Calculated properties

- Ba10Sb4O3 (I4/mmm): r2SCAN shear modulus 21 GPa, Young's modulus 54 GPa
- CaFe2O4 (Pnma): r2SCAN shear modulus 92 GPa, Young's modulus 235 GPa
- Fe7PtN2 (Fm-3m): r2SCAN shear modulus 82 GPa, Young's modulus 219 GPa
- SrMg3SnN4 (Cm): r2SCAN shear modulus 55 GPa, Young's modulus 140 GPa
- Nb-1212 (Sr2GdCu2NbO8) (I4/mcm): r²SCAN+U shear modulus 79 GPa, Young's modulus 199 GPa
- Ba3ZnO4 (P21/m): r2SCAN shear modulus 21 GPa, Young's modulus 59 GPa
- V2CAs MAX phase: r2SCAN shear modulus 130 GPa, Young's modulus 326 GPa
- Ti5Sn3O (P63/mcm): r2SCAN shear modulus 70 GPa, Young's modulus 177 GPa
- Ag2HgSnTe4 (I-4): r2SCAN shear modulus 13 GPa, Young's modulus 36 GPa
- Ti2CAs (P63/mmc): r2SCAN shear modulus 79 GPa, Young's modulus 208 GPa
- InSiS3 (P-31m): r²SCAN+rVV10 shear modulus 20 GPa, Young's modulus 51 GPa
- C4N6 (Cmce): r²SCAN+rVV10 shear modulus 6 GPa, Young's modulus 16 GPa
- Ni3(PO4)(P2O7) (P21/c): r2SCAN shear modulus 46 GPa, Young's modulus 113 GPa
- Ba2HfSnO6 (Fm-3m): r2SCAN shear modulus 103 GPa, Young's modulus 257 GPa
- Ba8In8O19 (Cm): r²SCAN+rVV10 shear modulus 42 GPa, Young's modulus 111 GPa
- Mg2VN3 (Cmc21): r²SCAN+rVV10 shear modulus 55 GPa, Young's modulus 145 GPa